Compound & Symmetry & Method & Result \\
\hline
Mg₂CoH₅ & P4/nmm, #129 & DFT-r2SCAN & electron effective mass for density of states calculations 1.2 m_0; conduction-band effective DOS at 300 K 3.3e+19 cm^-3; E_CB2 − E_CB1 0.00 eV; effective mass of holes 2.2 m_0; density of states effective mass of holes 2.6 m_0; effective density of states for holes at T = 300 K 1.1e+20 cm^-3 \\
Ag2TiF8 & P-3m1 & DFT-r2SCAN & electron effective mass for density of states calculations 4.1 m_0; conduction-band effective DOS at 300 K 2.1e+20 cm^-3; energy separation to the next conduction band of the same spin 0.00 eV; effective mass of holes 0.61 m_0; density of states effective mass of holes 6.1 m_0; effective density of states for holes at T = 300 K 3.8e+20 cm^-3 \\
C₂₀H₃₀Se & C2, #5 & r2SCAN+rVV10 & electron effective mass for density of states calculations 5.6 m_0; conduction-band effective DOS at 300 K 3.3e+20 cm^-3; E_CB2 − E_CB1 0.16 eV; density of states effective mass of holes 15 m_0; effective density of states for holes at T = 300 K 1.4e+21 cm^-3; E(VB) − E(VB−1) 0.27 eV \\
natroxalate (Na₂C₂O₄) & - & DFT-r2SCAN & electron effective mass for density of states calculations 3.2 m_0; conduction-band effective DOS at 300 K 1.4e+20 cm^-3; E_CB2 − E_CB1 0.13 eV; effective mass of holes 6.3 m_0; density of states effective mass of holes 22 m_0; effective density of states for holes at T = 300 K 2.5e+21 cm^-3 \\